Calculated properties

Task: estimate the r2SCAN result for Sc2Co3Ir3B4 (P6/mmm) (+1.12% shear strain between [1-100] and [0001]).
Answer: net magnetization 0.15 μ_B/atom

Task: estimate the PBEsol result for AsP2SbSn2Zn2 (P1) (remark: doubtful: the gap is so narrow that the bands may be crossed or inverted).
Answer: calculated minimum direct band gap 0.132 eV